Calculated properties

r²SCAN+U predicts that Ba2GaWO6 in R-3m has an average volume per atom of 14 Å^3/atom.